DFT results

compound, symmetry, case, method, remark, result
As2Se3 (arsenic triselenide), "C2/m, monoclinic", interstitial platinum atom, r2SCAN+rVV10, -, nearest-neighbor Pt-Se distance (charge state +4) 2.52 Å; nearest-neighbor Pt-As distance (charge state +2) 2.32 Å; nearest-neighbor Pt-As distance (charge state 0) 2.37 Å; nearest-neighbor Pt-Se distance (charge state -2) 2.42 Å
Bi adatom at a close-packed Au(100) step, -, -, RPBE, the same calculation in r2SCAN+rVV10 missed its lab check on barriers, "upper-terrace surface diffusion activation energy, hop mechanism 0.740 eV; hopping activation energy along the base of the step 0.335 eV; activation energy for hopping down over the step edge, starting at the upper edge 0.960 eV; EES (hopping), descent saddle relative to terrace saddle 0.143 eV; step-down diffusion barrier via atomic exchange, relative to the upper-edge site 0.684 eV; Schwoebel barrier for exchange at the step edge (descent saddle less terrace saddle) -0.133 eV"
(101) surface of α-cristobalite SiO2 with 4.9 Q³ silanols/nm², -, "band of the antisymmetric Ir-C stretch of CH bonded to two C and Ir (mixed with the skeletal bend at CH bonded to two C and Ir; one mode per cell) at the reacting site after the step O-H* + Ir(MeCp)(chd) → O-Ir(chd)* + MeCpH (chd = 1,3-cyclohexadiene), 1.6 nm² supercell", r2SCAN+rVV10, such values missed their lab check in r2SCAN+rVV10; the product may have lower forms, vibrational frequency in the harmonic approximation 470 cm-1; harmonic frequency ω of the deuterated analog (D for H) 440 cm-1
amorphous In-Zn oxide (In:Zn = 5:1), -, "In atom (with a share of the trapped electrons; neighbours O at 2.09, 2.22, 2.25, 2.37 and 2.40 Å; nearest metal In at 2.89 Å; 3.95 Å from the defect) at interstitial H (charge -1; as a hydroxyl; nearest metals In at 2.5 Å, In at 2.5 Å, In at 2.6 Å, In at 2.9 Å and In at 2.9 Å)", r²SCAN, "not checked against measurements; a learned potential made the glass; the structure isn't a minimum in HSE06; it may ionize in a larger cell; metals trap two of the electrons, and in HSE06 such forms are almost never as stable as charge +1; includes a lasting rearrangement of the glass; without the cell's charged background, about 0.2 eV higher per unit of positive charge; with the core hole its sign may differ", initial-state chemical shift of the In 1s binding energy from its mean in the defect-free film 0.43 eV; defect-induced initial-state shift in the In 1s binding energy of the same atom 0.28 eV
the reaction HCOOH* → CHOH* + O* on Ru(0001) precovered with 1.3 chd per nm², -, "1.59 nm² cell, chd: 1,3-cyclohexadiene", harmonic transition-state theory on r2SCAN+rVV10//rev-vdW-DF2, the same calculation in rev-vdW-DF2 missed its lab check on clean surfaces' barriers; an adsorbed state may be short-lived; the search may have missed a lower arrangement of the layer, "log10 of the reverse rate constant in s⁻¹ at 300 °C, per site at unit coverages 0.1"
VN (vanadium nitride), "P-6m2, hexagonal", "sodium-on-vanadium substitution, rich limits from the elemental reference phases or the onset of spontaneous vacancy formation, neglecting secondary compound phases", r²SCAN, not checked against measurements; a structure wasn't relaxed in its final electronic state, "Na impurity formation energy in the V-rich limit, referenced to bulk Na 5.21 eV; Na impurity formation energy in the N-rich limit, referenced to bulk Na 2.50 eV"
Ti substituting for Sc at the coincidence interface of Al3Sc(111) with Si-terminated 3C-SiC(111), -, "one solute atom per 1.16 nm², matched at 4:13 surface cells, rotated by 13.9°, SiC strained by 4.1% and 4.1%", RPBE, "the same calculation in r2SCAN missed its lab check; an idealized interface, with no sites tried inside the SiC; the conductor would break within itself first; includes a transfer of charge that parted faces wouldn't have", "solute-induced change in the work of separation per solute atom in the Rice-Wang model, solute on the SiC side after fracture (negative = embrittling) 2.40 eV"
O interstitial in amorphous In-Zn-O (In:Zn = 1:5), -, "per-site values, averaged", HSE06 (relaxed in HSE06), "a learned potential made the glass; not checked against measurements, and a related check on crystals missed", trap depth Ec − Et (−/0) 0.37 eV
"As monovacancy near the interface of Al2O3-capped, Ga-terminated GaAs(001)", -, "GaAs side of interface 1 (upper cation-terminated (001) face, against Al2O3), 7.6 Å deep, coordinated by 4 Ga", HISS, one site in one model; the defect moves or rebonds away from this site; not converged with the cell's size; the same calculation in HSE06 missed its lab check, effective correlation energy U for defect charge q = -1 0.46 eV; effective correlation energy U for defect charge q = -2 -0.73 eV
NiAl (nickel monoaluminide), "Pm-3m, cubic", "freestanding nanowire (growth direction [111], diameter 1.92 nm), 122 atoms/cell, cell formula Al61Ni61", PBEsol on rescaled r2SCAN geometries, not checked against measurements, energy ΔE above the bulk crystalline phase (T = 0 K) 0.306 eV/atom; (E − E_bulk)/A at 0 K (A the nominal surface area) 2.00 J m-2
(100) LiF surface, -, "ligand transfer F* + BBr3 → Br* + BFBr2, which hands Br to a top Li atom (originally bonded to 5 F), surface unit cell of 1.18 nm²", transition-state theory on r2SCAN+rVV10, this method missed its lab check on barriers; a lower path may exist; the saddle may be that of another motion, "log10(rate/s⁻¹) per free site, from the gas at 1 Torr and 150 °C 4.5; log10(rate/s⁻¹) per free site, from the gas at 1 Torr and 250 °C 3.9; log10(rate/s⁻¹) per free site, from the gas at 1 Torr and 350 °C 3.5; lg(k/s⁻¹) at 150 °C, reactant already adsorbed 6.4; lg(k/s⁻¹) at 250 °C, reactant already adsorbed 7.6; lg(k/s⁻¹) at 350 °C, reactant already adsorbed 8.4"
In-Zn-O in the amorphous phase (In:Zn at. ratio 2:1), -, "In atom (bonded to 6 O; 3.96 Å from the defect) at an O vacancy (charge +2; the missing O was bonded to 4 In; nearest metals In at 2.4 Å, In at 2.5 Å, In at 2.5 Å, In at 2.7 Å and Zn at 3.5 Å)", r²SCAN, "not checked against measurements; a learned potential made the glass; without the cell's charged background, about 0.2 eV higher per unit of positive charge; with the core hole its sign may differ", initial-state chemical shift of the In 1s binding energy from its mean in the defect-free film -0.57 eV; defect-induced initial-state shift in the In 1s binding energy of the same atom -0.26 eV
cubic Sc2O3, Ia-3, "Y on Sc's site next to a vacancy of Sc, in the lowest form on its migration path", GGA-PBEsol, a rival form or path lies close; not checked against measurements, "lowest principal value of the elastic dipole tensor for q = -3, EF = E_VBM (positive = expansive) 13.6 eV; elastic dipole P_mid (intermediate eigenvalue, positive for outward expansion of the crystal), charge -3, EF = VBM 18.2 eV; largest principal value of the elastic dipole tensor in charge state -3 with the Fermi level at the VBM (positive for lattice expansion) 23.4 eV"
"one HCl molecule on a suspended 1H-MoS2 monolayer with a nanopore of one ring, three Mo and three S columns missing", -, split apart and chemisorbed, RPBE-D3(0) on r2SCAN+rVV10 geometries, "one such state, which may not be the lowest", net magnetic moment 2 μ_B
2H-WS2 (P63/mmc) with N on 1% of the S sites (3.7×10²⁰ cm⁻³), -, "bulk layered crystal, periodic array of neutral dopants, at the undoped r2SCAN+rVV10 lattice, no spin-orbit coupling", r2SCAN on r2SCAN+rVV10 geometries, not checked against measurements, height of the valence-band maximum (VBM) above the Fermi energy 0.192 eV; depth of EF below the CB edge 1.268 eV
the reaction Si2Cl6* → SiCl2SiCl3* + Cl* on Si-terminated tetragonal MoSi2(112) precovered with 12.1 F per nm², -, 1.24 nm² cell, RPBE//rev-vdW-DF2, "the surface itself rearranges; the layer rearranges into a higher form than its reference, and a lower one may exist; may include a further rebuilding of the surface; the clean surface's value is doubtful; it binds differently on the clean surface", "transition-state destabilization relative to the clean surface, both energies referenced to the gas (positive = less stable) 5.21 eV"
monoclinic zirconia, -, "complex of a lanthanum-on-zirconium substitution and an yttrium-on-zirconium substitution, charge -1, spin 1/2, about C1 symmetry, nucleus: La with 7 O at 2.26 to 2.45 Å, part of the defect, 2.31 Å from the atom with the most spin", r2SCAN on HSE06 geometries, this charge is never the stable one, spin-up minus spin-down electron count in the atom's Voronoi cell 0.033 electrons
reactant complex of the gas-phase ligand exchange Ti(N(CH3)2)3Cp + Zn(C2H5)2 → Ti(N(CH3)2)2(C2H5)Cp + Zn(N(CH3)2)(C2H5), -, singlet spin state, ωB97X-D3(BJ), -, interatomic distance R(Ti-N) for the bond cleaved during the reaction 1.96 Å; MBO(Ti–N) for the bond broken during the reaction 0.86; interatomic distance R(Zn-C) for the bond cleaved during the reaction 2.01 Å; MBO(Zn–C) for the bond broken during the reaction 0.92; r_Ti–C (bond formed during the reaction) 3.85 Å; Ti-C Mayer bond order (bond formed by the reaction) 0.07
TiSi2 (titanium disilicide), "Cmcm, orthorhombic", Cl bound to the Ti vacancy, r²SCAN, not checked against measurements, log10 of the vacancy concentration per host atom required to trap 50% of the Cl at 100 °C -40.6; log10 of the vacancy concentration per host atom required to trap 50% of the Cl at 400 °C -23.0; log10 of the vacancy concentration per host atom required to trap 50% of the Cl at 800 °C -14.8
"fluorinated monoclinic HfO2(001), with 7.6 bridging F per nm², after replacing 3.8 O per nm² by 2 F each", -, "removal of one surface atom as HfF4(g), 1.05 nm² cell", r2SCAN+rVV10, not checked against measurements; an upper bound; the starting surface has a lower form, "energy required for removal at the least strongly held site found, any ligands being taken from the surface 4.91 eV"
"hydrogenated amorphous silicon carbonitride (a-SiCN:H, 21 at.% H, Si46N32C26H28 cell)", -, "reaction Si-C + H2 → Si-H + H-C of one molecule with one Si-C bond, one typical bond, r(Si–C) = 1.96 Å, CN(attacked Si) = 3 N + 1 C, CN(leaving C) = 4 Si, θ at C = 111°, 122°, 127° relative to the bond", rev-vdW-DF2 on r2SCAN+rVV10 geometries, the same calculation in r2SCAN+rVV10 missed its lab check on reaction energies; the glass is a bond-switching model; this glass's gap and easiest reactions may be those of defects, "net reaction energy E_rxn (reference: molecule in vacuum and empty glass matrix, negative values favorable) 1.15 eV"
"SiH3CH3(ads) → CH3(ads) + SiH3(ads) on CoSi2(111) (Si termination, Co precoverage 5.4 nm⁻²)", -, 1.12 nm² surface supercell, harmonic transition-state theory on rev-vdW-DF2, "this method missed its lab check on clean surfaces' barriers; the program warned about an electronic state; only an estimate, as no saddle converged", "log10 of the reverse rate constant in s⁻¹ at 300 °C, per site at unit coverages 2.7"
aqueous cleavage of the Si-O bond of Si(CH=CH2)(CH3)2-OSiH3 (a cluster model of a silylated oxide or low-k film) by water (helped by H3PO4), -, "explicit solvation by 3 further H2O, 1 mol dm⁻³ etchant, by an associative mechanism", r2SCAN-D4/SMD//B3LYP-D4, this method missed its lab check; the change with temperature is unreliable, common logarithm of the transition-state theory (TST) rate per bond per second in 1 molar etchant at 80 °C -4.2; common logarithm of the transition-state theory (TST) rate per bond per second in 1 molar etchant at 160 °C -2.8
an extra Ni atom in amorphous Zn2SiO4, -, "charge +1, Fermi level at mid-gap, mean over cells' lowest sites", r2SCAN+rVV10 on r2SCAN geometries, not checked against measurements; a learned potential made the glass, E_sol vs. bulk Ni 0.43 eV; solution energy relative to an isolated Ni atom -4.42 eV